[HSE06 hybrid DFT] ScHfS (P4/nmm): volume = 19.7 Å³/atom
[DFT (PBEsol)] scandium(III) sulfide (Immm, #71), on the lattice of Sc2Se3: lowest optical phonon at the zone centre (negative if imaginary) = 90.61 cm⁻¹
[r2SCAN meta-GGA] GaAuBi2 (R3m, #160), at 3 GPa: lowest optical phonon at the zone centre (negative if imaginary) = 20.78 cm⁻¹
[BLYP] TaNb2 (Cmmm): theoretical band gap = 0.00 eV
[r2SCANh] Zn3S2Te (I-4m2, #119), +2.4% biaxial strain in the (001) plane: theoretical band gap = 2.25 eV
[rigid-ion Morse (force field)] rhombohedral BaTiO3 (R3m), +1.5% uniaxial strain along [11-20] (remark: doubtful): energy relative to the unstrained cell = 1.995 meV/atom, uniaxial stress, positive in tension = 3.306 GPa
[DD-PBE0] Na2MoOBr5 (I4mm, #107) (remark: not the ground state): theoretical band gap = 4.05 eV
[DFT (PBEsol)] Nb2CrZn (P4/mmm, #123): volume = 15.0 Å³/atom
[r2SCAN meta-GGA] MgHg2SSe2 (Cmc2_1, #36): lattice constant a = 12.76 Å, lattice constant b = 7.344 Å, lattice constant c = 6.945 Å, density = 6.282 g/cm³, mean distance to the nearest neighbour = 2.536 Å
[PET-MAD-S 1.6 (machine-learned potential)] ScPt2Zn3 (P6/mmm), -0.5% biaxial strain in the (0001) plane: volume = 16.1 Å³/atom
[rVV10] Hf2Se3Te (P3m1, #156) (remark: without LO-TO splitting): highest zone-center phonon = 209 cm-1
[HSE06 hybrid DFT] PdPtNi2 (P4/mmm): formation energy = -0.29 eV/atom